Q: What does PET-OMat-S (machine-learned potential) give for NpPt (space group Cmcm, #63) (under biaxial strain of +3% in the (001) plane)?
A: The lowest zone-center optical phonon frequency (negative if imaginary) is 48.34 cm^-1.

Task: estimate the DFT-LDA result for Ni2In-type barium difluoride (at a pressure of 4 GPa).
Answer: direction-averaged hole mass mh (harmonic mean) 1.977 m_0

Task: estimate the SCAN result for BeHg3S4 (space group P-43m) (+1.2% biaxial strain in the (001) plane).
Answer: computed smallest direct gap 0.803 eV

Task: estimate the HSE06 hybrid DFT result for ordered LiSn0.5Ge0.5S2 (space group Cm, #8) (under biaxial strain of -1% in the (100) plane) (remark: doubtful).
Answer: direction-averaged hole mass mh (harmonic mean) 0.626 m_0

Task: estimate the r2SCAN meta-GGA result for K2FeRuO6 (space group R3m, #160) (uniaxial strain ∥ [0001]: -1.5%, transverse dimensions constant).
Answer: total magnetic moment per atom 0.18 μB per atom

Task: estimate the mBEEF result for Tl2PbBr4 (space group C2/m, #12) (uniaxial strain ∥ [100]: -3.6%, transverse dimensions constant).
Answer: direction-averaged hole mass mh (harmonic mean) 0.527 m_0

Task: estimate the HSE06 hybrid DFT result for ordered Al0.25Ga0.75SnS (space group Pm, #6) (at a pressure of 4.5 GPa) (remark: doubtful: the cells may differ in a second way, such as a distortion that only some of them made, so their differences needn't come from the stated change).
Answer: electronic density of states near the Fermi level (within about 0.4 eV) 0.213 states/eV per atom

Q: What does DFT (PBEsol) give for HfMoZr4N6 (space group Pm, #6)?
A: The electronic density of states near the Fermi level (within about 0.4 eV) is 0.335 states/eV per atom.